Relaxed structures from a DFT study of Al on Bi's site in BiSbTe3 (P2/m)

They can include metastable forms and reference structures, such as a clean host or a free molecule. Learned potentials proposed many of the starting structures, and made any amorphous part.

A periodic cell (AlBi9Sb10Te30), relaxed in r2SCAN+rVV10:
50
Lattice="-7.5259 8.6777 0.0044 5.0161 4.3389 10.3884 2.5098 8.6777 -10.3928" pbc="T T T"
Sb 1.326 10.827 -8.427
Bi -2.488 13.064 -8.351
Te -3.654 15.441 -6.871
Te 0.104 8.674 -6.709
Te 0.125 12.987 -6.691
Te -1.206 6.505 -3.762
Te -1.212 10.845 -3.757
Te 2.434 8.685 -3.689
Te 2.463 12.982 -3.69
Te -5.084 13.069 -3.703
Te -1.219 15.138 -3.706
Sb 1.246 6.503 -1.987
Bi -2.504 8.666 -2.037
Sb 1.243 10.818 -1.986
Sb -6.294 10.853 -2.021
Bi -2.507 12.99 -2.007
Bi 5.027 12.98 -1.988
Bi -2.501 17.33 -1.989
Sb 1.259 15.15 -1.948
Te -0.008 4.338 -0.027
Te -0.004 8.676 0.01
Te 3.754 10.849 0.013
Te -0.004 13.005 0.016
Te -3.762 15.177 0.018
Te 3.764 15.188 0.008
Te 0.02 17.341 0.004
Te -3.859 6.658 0.102
Te -7.395 8.684 0.061
Te -3.859 10.699 0.105
Al -4.996 8.68 1.848
Bi 2.489 4.32 2.024
Sb -1.289 6.511 1.989
Sb -1.281 10.839 1.991
Sb 6.324 10.894 1.978
Sb -1.233 15.205 2.012
Bi 2.481 8.675 2.066
Bi 2.485 13.037 2.053
Te 1.363 1.93 3.521
Te -2.7 8.663 3.483
Te 5.136 8.698 3.69
Te -2.444 13.001 3.696
Te 1.171 6.493 3.77
Te 1.171 10.832 3.772
Te 1.212 15.226 3.775
Te 3.777 6.523 6.636
Te -0.133 8.663 6.696
Te -3.714 10.834 6.661
Te -0.094 13.028 6.679
Bi 2.507 8.667 8.333
Sb -1.27 10.833 8.386

A periodic cell (AlBi19Sb20Te60), relaxed in r2SCAN+rVV10:
100
Lattice="10.0357 4.3389 -10.3972 -2.5098 13.0166 10.3928 12.5419 4.3389 10.384" pbc="T T T"
Te 11.375 6.269 -6.885
Te 7.616 4.337 -6.716
Te 9.973 4.338 -3.684
Te 6.324 6.471 -3.735
Te 13.874 6.517 -3.748
Te 9.979 8.63 -3.699
Bi 5.027 4.326 -2.022
Sb 8.776 6.492 -1.982
Sb 16.297 6.505 -1.991
Bi 12.55 8.672 -2.022
Sb 8.766 10.83 -2.005
Te 7.512 4.329 0.006
Te 3.762 6.498 -0.003
Te 11.284 6.508 0.01
Te 7.525 8.676 0.002
Te 15.058 8.689 0.005
Te 11.291 10.857 -0.01
Te 7.522 13.003 -0.035
Te 3.679 2.033 0.083
Al 10.031 17.352 1.831
Bi 2.507 4.305 2.015
Bi 10.002 4.325 2.041
Sb 6.28 6.508 1.999
Sb 13.813 6.51 1.994
Bi 2.497 8.663 2.039
Bi 10.017 8.694 2.035
Bi 17.558 8.679 2.024
Sb 21.387 10.816 1.962
Sb 6.29 10.86 1.998
Sb 13.81 10.854 1.995
Bi 10.029 13.048 2.003
Bi 17.553 13.028 2.041
Sb 6.33 15.218 1.967
Sb 13.758 15.207 1.977
Te 8.865 15.425 3.506
Te 12.313 17.357 3.464
Te 5.079 4.34 3.693
Te 16.247 6.513 3.75
Te 5.086 8.686 3.692
Te 12.611 8.691 3.687
Te 5.119 13.045 3.686
Te 12.599 13.031 3.682
Te 20.162 12.993 3.681
Te 1.185 6.478 3.758
Te 8.71 6.519 3.756
Te 8.715 10.887 3.754
Te 16.239 10.851 3.753
Te 16.201 15.204 3.751
Te 11.356 6.504 6.634
Te 3.832 10.851 6.632
Te 11.357 10.853 6.63
Te 3.833 15.183 6.635
Te 11.359 15.188 6.641
Te 18.877 15.163 6.619
Te 7.479 4.348 6.724
Te 3.819 6.53 6.663
Te -0.066 8.669 6.705
Te 7.457 8.68 6.701
Te 14.987 8.671 6.696
Te 7.477 13.042 6.689
Te 14.983 13.015 6.694
Te 14.951 17.355 6.682
Bi 2.52 13.018 8.344
Bi 17.56 17.347 8.336
Bi 10.052 4.341 8.369
Sb 6.271 6.531 8.431
Sb 13.784 6.508 8.374
Bi 2.523 8.687 8.366
Bi 10.046 8.69 8.357
Sb -1.271 10.844 8.381
Sb 6.269 10.864 8.389
Sb 13.783 10.851 8.392
Bi 10.05 13.027 8.361
Bi 17.565 13.013 8.365
Sb 6.268 15.189 8.396
Sb 13.78 15.186 8.391
Bi 10.052 17.36 8.365
Te 8.784 6.517 10.389
Te 5.02 8.702 10.39
Te 12.544 8.678 10.374
Te 8.776 10.848 10.39
Te 5.01 13.019 10.385
Te 12.544 13.011 10.391
Te 8.777 15.188 10.394
Te 16.306 15.181 10.387
Te 12.551 17.358 10.397
Te 16.316 19.526 10.379
Te 1.163 10.988 10.47
Te -2.366 13.017 10.459
Sb 11.303 10.836 12.393
Bi 7.496 13.015 12.425
Sb 3.722 15.167 12.373
Sb 11.299 15.183 12.386
Bi 15.062 17.357 12.424
Te 10.095 13.015 14.08
Te 6.165 15.171 14.148
Te 13.734 15.186 14.139
Te 10.095 17.357 14.077
Te 8.839 15.187 17.022
Te 12.474 17.351 17.062

A periodic cell (AlBi9Sb10Te30), relaxed in HSE06:
50
Lattice="-7.5259 8.6777 0.0044 5.0161 4.3389 10.3884 2.5098 8.6777 -10.3928" pbc="T T T"
Sb 1.331 10.832 -8.435
Bi -2.486 13.071 -8.364
Te -3.655 15.453 -6.915
Te 0.112 8.673 -6.749
Te 0.126 12.994 -6.728
Te -1.202 6.503 -3.725
Te 2.421 8.682 -3.652
Te -1.204 10.841 -3.717
Te -5.098 13.048 -3.656
Te -1.215 15.127 -3.658
Te 2.459 12.991 -3.644
Sb 1.248 6.497 -1.985
Bi -2.502 8.663 -2.024
Sb -6.296 10.844 -2.005
Sb 1.246 10.814 -1.979
Bi -2.505 12.989 -1.999
Bi 5.022 12.976 -1.979
Bi -2.504 17.326 -1.976
Sb 1.261 15.151 -1.936
Te -0.01 4.341 -0.027
Te -0.002 8.678 0.008
Te 3.759 10.849 0.006
Te 0 13.006 0.014
Te -3.763 15.178 0.015
Te 3.758 15.185 0.006
Te 0.022 17.336 0
Te -3.867 6.668 0.11
Te -7.391 8.687 0.065
Te -3.861 10.693 0.109
Al -4.998 8.684 1.819
Bi 2.49 4.315 2.009
Sb -1.298 6.522 1.986
Sb -1.284 10.841 1.99
Sb 6.329 10.902 1.973
Bi 2.484 13.039 2.036
Sb -1.233 15.211 2.007
Bi 2.478 8.679 2.054
Te -2.709 8.669 3.443
Te 1.36 1.921 3.478
Te 1.167 6.496 3.726
Te 5.141 8.699 3.654
Te 1.169 10.837 3.735
Te -2.439 13.001 3.658
Te 1.202 15.221 3.736
Te 3.78 6.528 6.68
Te -0.124 8.668 6.739
Te -3.703 10.83 6.699
Te -0.096 13.028 6.711
Bi 2.515 8.662 8.347
Sb -1.269 10.83 8.386

A periodic cell (AlBi9Sb10Te30), relaxed in DD-RSH-CAM:
50
Lattice="-7.5259 8.6777 0.0044 5.0161 4.3389 10.3884 2.5098 8.6777 -10.3928" pbc="T T T"
Sb 1.332 10.831 -8.428
Bi -2.487 13.066 -8.349
Te -3.641 15.448 -6.893
Te 0.107 8.671 -6.729
Te 0.122 12.987 -6.706
Te -1.213 6.503 -3.751
Te 2.425 8.687 -3.668
Te -1.217 10.843 -3.745
Te 2.462 12.995 -3.659
Te -5.094 13.057 -3.675
Te -1.225 15.128 -3.676
Sb 1.245 6.501 -1.993
Bi -2.504 8.664 -2.036
Sb -6.3 10.848 -2.02
Sb 1.242 10.818 -1.991
Bi -2.51 12.986 -2.011
Bi 5.028 12.979 -1.99
Sb 1.257 15.155 -1.952
Bi -2.501 17.327 -1.992
Te -0.015 4.343 -0.032
Te -0.003 8.677 0.008
Te 3.759 10.85 0.007
Te -0.002 13.004 0.012
Te -3.761 15.176 0.016
Te 3.758 15.19 0.007
Te 0.024 17.335 0.003
Te -3.867 6.663 0.109
Te -7.392 8.688 0.058
Te -3.859 10.697 0.108
Al -4.999 8.685 1.835
Bi 2.487 4.316 2.021
Sb -1.292 6.518 1.995
Sb -1.278 10.837 1.997
Sb 6.332 10.898 1.979
Sb -1.231 15.206 2.015
Bi 2.479 8.679 2.066
Bi 2.485 13.039 2.051
Te 1.37 1.92 3.507
Te -2.712 8.664 3.457
Te 5.136 8.698 3.676
Te -2.44 12.995 3.678
Te 1.177 6.493 3.757
Te 1.18 10.837 3.764
Te 1.212 15.221 3.767
Te 3.767 6.527 6.655
Te -0.116 8.668 6.72
Te -3.71 10.833 6.676
Te -0.092 13.031 6.688
Bi 2.51 8.665 8.333
Sb -1.27 10.831 8.38
